Simulation summary

## GaN, F substituting for N adjacent to Sc substituting for Ga, charge +2, Cs symmetry
PBEsol at r²SCAN's lattice results
F–Sc bond length at the defect: 2.081 Å